Formula	Case	Functional	Remark	Result
2×1-reconstructed Si(001), otherwise Cl-terminated	reaction H2S(g) → SH* + H* (dissociative adsorption) at the two atoms of one dimer (bare Si and bare Si), surface cell area 2.36 nm²	HSE06-D3(BJ)//r2SCAN+rVV10 with a ωB97M-V cluster correction	not checked against measurements	adsorption energy of the reactant before it reacts (negative values mean binding) -1.23 eV; reaction energy relative to the separated reactants -2.85 eV
α-cristobalite SiO2(101) with a single-silanol density of 4.9 nm⁻²	reaction O-H* + BMe3 → O-BMe2* + CH4 (first ligand exchange), 1.63 nm² surface cell	RPBE//r2SCAN+rVV10	not checked against measurements	ΔE_ads of the pre-reaction complex (negative when bound) 0.24 eV; ΔE from infinitely separated reactants to infinitely separated products -1.17 eV; energy of reaction with all products still adsorbed, relative to the isolated reactants -1.03 eV; energy required to desorb the gaseous product -0.15 eV